Computed values

TaNb₅N₆ in P-6 | SCAN (remark: doubtful: it includes the strain energy of another functional's geometry) | energy of mixing from TaN and NbN in the P-62m structure -4.984 meV/atom